{"compound": "In3GaAlAs5", "space_group": "#160", "method": "DFT-r2SCAN", "effective mass of electrons [m0]": 0.03}
{"compound": "Rb2K3AgO2Te", "space_group": "#25", "method": "DFT-HSE06", "effective mass of electrons [m0]": 0.58}
{"compound": "Hg3PbSe4", "space_group": "#215", "method": "GAM", "effective mass of electrons [m0]": 0.48}
{"compound": "Li2YSbTe2Se2", "space_group": "#10", "method": "r2SCAN+D3(BJ)-ATM", "remark": "doubtful", "effective mass of electrons [m0]": 0.32}
{"compound": "MgCdHg2S4", "space_group": "#121", "method": "DFT (LDA)", "effective mass of electrons [m0]": 0.08}
{"compound": "Cs3YNb2O8", "space_group": "#164", "method": "DFT-PBEsol", "effective mass of electrons [m0]": 0.90}
{"compound": "LaTeF", "space_group": "#129", "method": "DFT (LDA)", "effective mass of electrons [m0]": 0.38}
{"compound": "Cd3ZnSTe3", "space_group": "#156", "method": "DFT-PBEsol", "remark": "doubtful: the gap is so narrow that the bands may be inverted", "effective mass of electrons [m0]": 0.06}
{"compound": "CoAg3C6As6", "space_group": "#162", "method": "DFT (LDA)", "remark": "doubtful: it relaxed to a cell whose proportions differ from the given one's by over 8%", "effective mass of electrons [m0]": 0.89}
{"compound": "Rb2ZrCl4Br2", "space_group": "#87", "method": "TASK", "remark": "doubtful", "effective mass of electrons [m0]": 3.16}
{"compound": "CdZn3SeTe3", "space_group": "#160", "method": "N12", "effective mass of electrons [m0]": 0.08}
{"compound": "Mg2SnSiN4", "space_group": "#121", "method": "DFT-r2SCAN", "effective mass of electrons [m0]": 0.25}
{"compound": "Al4P3As", "space_group": "P-4m2", "method": "revTPSS", "effective mass of electrons [m0]": 0.30}
{"compound": "CsKScBiSe4", "space_group": "#10", "method": "DFT (LDA)", "remark": "doubtful", "effective mass of electrons [m0]": 0.69}
{"compound": "AgAu2TeSe3Br", "space_group": "#8", "method": "DFT-r2SCAN", "remark": "doubtful", "effective mass of electrons [m0]": 0.28}
{"compound": "Ga2B2AsP3", "space_group": "#6", "method": "DFT-PBEsol", "remark": "doubtful: the gap is so narrow that the bands may be inverted", "effective mass of electrons [m0]": 0.45}
{"compound": "KGaSnSeS3", "space_group": "#1", "method": "mBJ", "effective mass of electrons [m0]": 0.83}
{"compound": "Ba3RaPd2O6", "space_group": "#5", "method": "DFT-r2SCAN", "remark": "doubtful: the gap is so narrow that the bands may be inverted", "effective mass of electrons [m0]": 0.46}
{"compound": "KN3", "space_group": "R-3m", "method": "DFT-r2SCAN", "effective mass of electrons [m0]": 1.05}
{"compound": "Al4GeSiO10", "space_group": "#38", "method": "DFT-r2SCAN", "effective mass of electrons [m0]": 0.60}
{"compound": "Cs2PtF2Br2", "space_group": "Pmm2", "method": "DFT-r2SCAN", "effective mass of electrons [m0]": 1.25}
{"compound": "barium antimonate", "space_group": "#55", "method": "LAK", "effective mass of electrons [m0]": 0.30}
{"compound": "Zn6S3Se2Te", "space_group": "#115", "method": "DFT-PBEsol", "effective mass of electrons [m0]": 0.13}
{"compound": "YGaCO", "space_group": "R-3m", "method": "DFT-r2SCAN", "effective mass of electrons [m0]": 0.53}